Computed values

Q: What does r2SCAN give for intermetallic Ag2In in C2/c?
A: The mean Bader charge (Ag) is -0.17 e and the mean Bader charge (In) is 0.34 e.

Task: estimate the r2SCAN result for Sc3Ni2 in R-3.
Answer: mean Bader charge (Sc) 1.33 e and mean Bader charge (Ni) -1.99 e

Q: What does r2SCAN give for Ba3Ni4In4 in I-43m?
A: The mean Bader charge (Ba) is 1.10 e, the mean Bader charge (Ni) is -0.47 e and the mean Bader charge (In) is -0.36 e.

Task: estimate the r2SCAN result for intermetallic ScTiFe2 in P4/mmm.
Answer: mean Bader charge (Sc) 1.39 e, mean Bader charge (Ti) 1.15 e and mean Bader charge (Fe) -1.27 e

Task: estimate the r²SCAN+rVV10 result for orthorhombic CuSe.
Answer: mean Bader charge (Cu) 0.44 e and mean Bader charge (Se) -0.44 e

Q: What does r2SCAN give for the thallium palladium rhodium fluoride TlPdRhF6 in P312?
A: The mean Bader charge (Tl) is 0.95 e, the mean Bader charge (Pd) is 1.30 e, the mean Bader charge (Rh) is 1.66 e and the mean Bader charge (F) is -0.65 e.

Q: What does r²SCAN+rVV10 give for Y4PTe3 in I4/mmm?
A: The mean Bader charge (Y) is 1.68 e, the mean Bader charge (P) is -2.09 e and the mean Bader charge (Te) is -1.54 e.

Q: What does r2SCAN give for intermetallic LaAlSn in P-6m2?
A: The mean Bader charge (La) is 1.34 e, the mean Bader charge (Al) is 0.65 e and the mean Bader charge (Sn) is -1.99 e.

Task: estimate the r2SCAN result for LaRh6Ga12 in R-3m.
Answer: mean Bader charge (La) 1.55 e, mean Bader charge (Rh) -0.92 e and mean Bader charge (Ga) 0.33 e

Task: estimate the r2SCAN result for intermetallic Sc3HfCo8 in R3m.
Answer: mean Bader charge (Sc) 1.47 e, mean Bader charge (Hf) 1.39 e and mean Bader charge (Co) -0.73 e

Task: estimate the r2SCAN result for Sc2MnFeSi2C in Cm.
Answer: mean Bader charge (Sc) 1.63 e, mean Bader charge (Mn) 0.26 e, mean Bader charge (Fe) -0.04 e, mean Bader charge (Si) -0.91 e and mean Bader charge (C) -1.66 e

Task: estimate the r2SCAN result for Ca3Rh4Al12 in P63/mmc.
Answer: mean Bader charge (Ca) 1.30 e, mean Bader charge (Rh) -4.23 e and mean Bader charge (Al) 1.09 e